Simulation summary

[HSE06-D3//r2SCAN+rVV10] SiMe3(NEt2) adsorbed on amorphous SiO2 with 2.1 OSiMe3 and 2.1 OH per nm², coverage 0.69 per nm², intact (remark: not checked against measurements; one small patch, and a learned potential made the glass; the surface is metastable, as it has a lower form): adsorption energy (negative if bound) = -0.74 eV
[r2SCAN on HSE06 geometries] beta-Ga2O3 in C2/m, No. 12, Ni-on-Ga substitution, charge 0, spin 1/2, on the Ga site with 6 O at a mean 2.00 Å, about C1 symmetry, nucleus: O with 2 Ga at 1.85 to 1.96 Å and 1 Ni at 1.91 Å, 1.91 Å from the atom with the most spin: quadrupolar coupling constant χ of oxygen-17 = 6.64 MHz, N↑ − N↓ in the atom's Voronoi cell = -0.012 electrons
[r2SCAN+rVV10] amorphous Ta2O5 surface bearing 4.7 OH groups per nm², reaction Ru(tmm)(CO)3 → Ru(tmm)(CO)2* + CO (Ru(tmm)(CO)3 = tricarbonyl(trimethylenemethane)ruthenium) at a full inhibitor layer of ethanol (bound by EtOH + OH* → C2H5O* + H2O; 4.7 per nm²), less one molecule per cell,, 1.27 nm² supercell (remark: not checked against measurements; one patch of a glass that a learned potential made; the slab has a lower form): final-state energy with products adsorbed, relative to reactants at infinite separation = 1.21 eV, overall reaction energy, separated reactants to separated products = 1.34 eV
[r2SCAN+rVV10] a 2-atom Pt cluster on bare MgO(100), lowest flat-lying form: shortest Pt-Pt distance in the cluster = 2.47 angstrom, distance to the nearest surface O atom = 2.05 angstrom, qB(cluster) = -0.57 e, ms of the cluster (Hirshfeld, net) = 1.8 μB, adhesion energy relative to the free cluster frozen in its supported geometry (positive = bound) = 2.85 eV